Calculated properties

We ran DFT-r2SCAN on La2Rh4GaSi3 (P-4m2) and found that its resistivity times mean free path along worst axis is 50.9 ×10⁻¹⁶ Ω m².